Computed values

## Pt3 S4 Se6 Ta2 in P3m1, no. 156
rev-vdW-DF2 results
formation energy: -0.61 eV per atom

## C$_{10}$H$_6$N$_4$O$_4$ in Fmmm, no. 69
LDA results
remark: doubtful: it includes the strain energy of another functional's geometry
formation energy: -0.47 eV per atom

## intermetallic ScRuZn$_5$ in P4/mmm, no. 123
rMS-RPBEl results
formation energy: -0.10 eV per atom

## Ge2 S1 Sn1 Te2 in Imm2, no. 44
r2SCAN results
formation energy: -0.10 eV per atom

## In1 P1 Te1 Zn1 in R3m, no. 160
PBEsol results
formation energy: -0.31 eV per atom

## Mg$_4$Zn$_3$CdTe$_8$ (magnesium zinc cadmium telluride) in C2, no. 5
PBEsol results
formation energy: -0.59 eV per atom

## B1 Ga2 In1 N4 in R3m, no. 160
optB88-vdW results
formation energy: -0.26 eV per atom

## BaAl$_2$ZrO$_6$ (barium aluminum zirconium oxide) in I$\bar{4}$2m, no. 121
MACE-MPA-0 (machine-learned potential) results
formation energy: -3.00 eV per atom

## ordered Sr$_{0.25}$Ba$_{0.75}$Au in P3m1, no. 156
r2SCAN results
formation energy: -0.67 eV per atom

## CuAlSnSe$_4$ (copper aluminum tin selenide) in Imma, no. 74
MACE-MPA-0 (machine-learned potential) results
formation energy: -0.50 eV per atom

## As2O3 in R3m
LDA results
remark: doubtful: it relaxed to a cell whose proportions differ from the given one's by over 8%
formation energy: -1.18 eV per atom
experimental value: As2O3 (phase not stated): formation enthalpy -157 kcal/mol (298 K)

## intermetallic Nb$_6$FeRh in Pm$\bar{3}$, no. 200
HSE06 results
formation energy: -0.05 eV per atom

## ordered Sn$_{0.375}$Si$_{0.625}$ in Pmm2, no. 25
PET-OMAD-S (machine-learned potential) results
formation energy: 0.13 eV per atom

## Np1 S1 Sb1 in P4/nmm, no. 129
PBEsol results
formation energy: -0.84 eV per atom

## intermetallic Al$_3$Co in Immm, no. 71
MACE-MPA-0 (machine-learned potential) results
formation energy: -0.30 eV per atom
experimental value: Al3Co (phase not stated): formation enthalpy -36.4 kcal/mol (298 K)

## CdHg$_3$MgTe$_5$ (cadmium mercury magnesium telluride) in R3m, no. 160
MACE-MPA-0+D3(BJ) (machine-learned potential) results
formation energy: -0.28 eV per atom